We ran PBEsol on a Cd substitutional on Ag (CdAg) (site 2 of 2) in Ba2Ag2Se3 (P-1) (site fraction 1/8) and found that its energy of substitution is 0.54 eV.

When a neutral Al-site vacancy (VAl) in Y4AlS3 (Cmmm) (32 atoms per supercell, pure elements as reference) is calculated with r²SCAN+SOC (remark: doubtful: it includes the strain energy of another functional's geometry), the E_f is 0.72 eV.

When the (11-20) surface of PtNi2Cu3 (P3m1) (7.8 Å film) is calculated with PBEsol, the work function is 4.75 eV.

We ran HSE06 on a Mn substitutional on Nb (MnNb) in A15 Nb3Au (site fraction 1/24) and found that its density of states within about 0.4 eV of the Fermi energy is 0.753 states/eV per atom, its spin polarization near the Fermi level is 14.64 %, its net spin magnetisation per cell is 10.92 Bohr magnetons and its largest on-site spin moment is 4.202 Bohr magnetons.

We ran r2SCAN on RbNaMgCdBi2 (Pmm2) and found that its Debye temperature from elastic constants is 135.7 K.

When the (010) face of BaScAuS3 (P21/m) (film 9.8 angstroms in thickness) is calculated with N12 (remark: doubtful: it includes the strain energy of another functional's geometry), the surface energy γ is 0.34 J m⁻².

When WMo3Se3Te5 (P1) is calculated with RS-DDH, the calculated largest eigenvalue gap in the neighborhood of the Fermi level is 1.012 eV and the calculated electronic gap between occupied and empty levels is 1.012 eV.

When Al substituting for Ge in TiMoSiGe (Pmm2) (1 in 8) is calculated with PET-OMat-S (machine-learned potential), the energy of substitution is 0.15 eV.